With r²SCAN+D3(BJ)-ATM+SOC, we obtain for the (110) surface of HfZr2Cu [P4/mmm] (4.4 Å film) a work function of 3.94 eV.
Calculations on ZrRhCuSi2(100) surface [I-4m2] (film thickness 7.5 Å) with r²SCAN+SOC yield a density of states within about 0.2 eV of the Fermi level of 0.652 states/eV per atom.
With HSE03, we obtain for Fe2Co2Al7(100) surface [C2/m] (film thickness 8.9 Å) a calculated band gap of 0.00 eV.
Calculations on CrAl3 [I4/mmm] with PBEsol yield a density of states within about 0.4 eV of the Fermi level of 0.470 states/eV per atom and a largest spin moment on one atom of 1.789 μB.
Calculations on Rb2PdCl3I(110) surface [Amm2] (film thickness 4.1 Å) with r2SCAN yield a surface energy of 0.15 J/m².
Calculations on BaPd2Ge(11-20) surface [P6_3/mmc] (film thickness 4.4 Å) with r2SCAN (remark: doubtful) yield a work function of 3.32 eV.
Calculations on the (110) surface of TiMn2Sb [Fm-3m] (8.5 Å film) with PBEsol (remark: doubtful) yield a work function of 4.29 eV.
Calculations on a neutral vacant N site (VN) (site 1 of 3) in Ta4WC2N3 [P3m1] (40-atom cell, chemical potentials of the pure elements) with HSE06 (remark: doubtful: it includes the strain energy of another functional's geometry) yield a defect formation energy of 4.19 eV.